{"formula": "YPt2Cu", "sg": "P4/mmm", "case": "Y_Pt⁰, 32-atom cell, from the pure elements", "xc": "HSE06", "remark": "doubtful: it includes the strain energy of another functional's geometry", "formation energy [eV]": 2.86}